1. Nb2Pt (space group P4/nmm): LDA density of electronic states g(E) within roughly 0.2 eV on either side of the Fermi level 0.847 states/eV per atom
2. Zr2Ir2Zn (space group P4/mbm): AM05 (remark: doubtful: it includes the strain energy of another functional's geometry) formation energy -0.56 eV/atom
3. ordered Sn₀.₁₂₅Si₀.₈₇₅ (space group R3̄m): PBEsol formation energy 0.07 eV/atom
4. Al₂Bi₂Se₅ (space group P3̄m1), on the lattice of In2Bi2Se5: TASK theoretical Eg 0.00 eV
5. VWS₃Se (space group P3m1), at 2 GPa: HISS magnetic moment 0.17 Bohr magnetons per atom
6. CeFe₃B₂ (space group P6/mmm): r2SCAN (remark: doubtful: it relaxed to a cell whose proportions differ from the given one's by over 8%) average volume per atom 11.5 A^3/atom
7. Co₅Ni₂Si₂Ge₂ (space group P3m1), +2% uniaxial strain along [11-20]: PBEsol theoretical Eg 0.00 eV
8. 6H-silicon carbide (space group P6₃mc): B3PW91 photon energy at which the absorption coefficient reaches 10 μm⁻¹ 5.888 eV, reflectance at 589 nm 18.26 %, n at 589 nm 2.492, k at 589 nm 0.000, n at 193 nm 3.501, k at 193 nm 0.283 [lab value: refractive index 2.67 (α, 6H)]
9. Al₂Ni (space group I4₁/amd): LDA density of electronic states g(E) within roughly 0.2 eV on either side of the Fermi level 0.418 states/eV per atom
10. calcium orthovanadate (space group C2/m), -1.5% uniaxial strain along [010]: PET-OMat-S (machine-learned potential) average volume per atom 13.6 A^3/atom
11. LaInHgTe3 (space group Cmcm): PBEsol unit-cell parameter a 4.475 Å, b-axis length 14.85 Å, unit cell dimension c 11.61 Å, crystal density 7.205 g/cm³, mean distance to the closest neighbouring atom 2.985 Å
12. cesium manganese tribromide (space group P6₃/mmc), +2% biaxial strain in the (0001) plane, other dimensions held: HSE06 (remark: not the ground state) magnetic moment 1.00 Bohr magnetons per atom
13. ordered Hf₀.₅Ti₀.₅PtS₄ (space group P2/m): HSE06+D3(BJ) theoretical lowest direct band-gap energy E_dir 1.317 eV
14. palladium(II) selenide (space group R3̄m): RPA@r2SCAN formation energy -0.20 eV/atom
15. CoAl₂ (space group Fddd): MACE-MPA-0 (machine-learned potential) B0 125 GPa
16. Nb₂CSe₂ (space group R3̄m): vdW-DF-cx (remark: doubtful: it includes the strain energy of another functional's geometry) formation energy -0.89 eV/atom